DFT results

r2SCAN+rVV10 gives Nb6I13F in Cmc21 an incompressibility of 16 GPa.
r2SCAN predicts that CsBaCa2SiAs in P4/nmm has an incompressibility of 26 GPa.
r2SCAN predicts that Hf3TaWSi3N in P6322 has an incompressibility of 214 GPa.
r2SCAN+U+rVV10 predicts that Ni2GeTc2TeO14 in P-31c has an incompressibility of 63 GPa.
r2SCAN predicts that Sr2AuO2Cl in R-3m has an incompressibility of 55 GPa.
r2SCAN predicts that MgFe17Zn8 in P4/m has an incompressibility of 132 GPa.
r2SCAN+U gives Mg9V2O12 in C2/m an incompressibility of 163 GPa.
r2SCAN+rVV10 predicts that rock-salt AmTe has an incompressibility of 43 GPa.
When SiC (β (3C), F-43m) is measured, the bulk modulus is 225 GPa (298 K, from elastic constants). r2SCAN+rVV10 gives SiC in Pm-3n an incompressibility of 180 GPa.
r2SCAN predicts that Tl4P2O7 in P-3m1 has an incompressibility of 42 GPa.
r2SCAN+rVV10 gives TaNbS4 in P-6m2 an incompressibility of 52 GPa.
r2SCAN predicts that ScGaO3 in P63cm has an incompressibility of 198 GPa.